formula, space group, theory, remark, result
scandium ruthenium boride (Sc₃RuB₇), Cmcm, r²SCAN, -, volume-normalized absorption cross section of a small nanosphere in water (400–700 nm) 12 μm²/μm³; volume-normalized absorption cross section of a small nanosphere in water (700–1350 nm) 5.2 μm²/μm³
Sr-Mg-In compound Sr₃Mg₂In₃, Immm, r²SCAN, -, avg. Bader vol. (Sr) 22.0 Å³; avg. Bader vol. (Mg) 12.7 Å³; avg. Bader vol. (In) 49.6 Å³
titanium tin antimonide (Ti₅SnSb₂), I4/mcm, r²SCAN, -, bulk modulus B 123 GPa
BaPd2Sn5, Immm, r²SCAN, -, N_5d(E_F) of Ba in states/(eV·Ba atom) 0.30; N_4d(E_F) of Pd in states/(eV·Pd atom) 0.24; N_5s(E_F) of Sn in states/(eV·Sn atom) 0.11; N_5p(E_F) of Sn in states/(eV·Sn atom) 0.37
La-Rh-Pd-In compound LaRhPdIn, P6̄m2, r²SCAN, "metallic, and in good metals electrons carry most of the heat", B/G 3.00; longitudinal sound velocity 3.71 km s⁻¹; transverse sound velocity 1.78 km s⁻¹; average acoustic velocity 2.00 km s⁻¹; Debye characteristic temperature 214 K; lower limit of lattice thermal conductivity 0.52 W m-1 K-1
vacancy-ordered double perovskite Cs₂SnI₆, -, r²SCAN+rVV10, -, principal EFG component V_zz at the Cs site 0.00 ×10²¹ V/m²; principal EFG component V_zz at the Sn site 0.00 ×10²¹ V/m²; principal EFG component V_zz at the I site 56.2 ×10²¹ V/m²; I-site field-gradient asymmetry parameter 0.00; absolute value of the nuclear quadrupole coupling constant of iodine 934 MHz; highest I NQR frequency 280 MHz
Pd2SnGe, P21/c, r²SCAN, -, free-carrier plasma frequency 4.55 eV; Fermi-surface rms average of v_F 6.84 ×10⁵ m/s; ρλ 17.1 ×10⁻¹⁶ Ω m²; smallest principal plasma frequency 3.95 eV; largest principal plasma frequency 4.97 eV; product of resistivity and electron mean free path along the most favourable axis 14.0 ×10⁻¹⁶ Ω m²
Y2IrGe2, C2/m, r²SCAN, -, reflectivity at 450 nm 44 %; reflectivity at 550 nm 44 %; reflectivity at 633 nm 45 %; reflectivity at 650 nm 45 %
Sr5AgZn2, I4/mcm, r²SCAN, -, number of electrons in occupied 4d states per Ag atom 9.9; occupied Ag 4d band centre relative to E_F -4.75 eV; number of electrons in occupied 3d states per Zn atom 10; occupied Zn 3d band centre relative to E_F -7.30 eV
AgSbTe, C2/m, r²SCAN+rVV10, -, g(E_F) 0.33 per eV per atom
V-W-Ir compound V₄WIr₅, P4/mmm, r²SCAN, -, nearest-neighbour bond length d(V–Ir) 2.65 Å; shortest W–W distance 2.75 Å
Ag2NiF4, Pbam, r²SCAN+U shifted to the HSE06 gap, -, photon energy at which the direct absorption coefficient reaches 1 μm⁻¹ 3.67 eV; calculated optical absorption onset relative to E_g 0.98 eV; photon energy at which the direct absorption coefficient reaches 10 μm⁻¹ 4.69 eV; 589 nm absorption coefficient due to k-conserving transitions 0.00 per μm; maximum theoretical PV efficiency for a 0.5-micrometer-thick absorber (direct absorption only) 0.8 %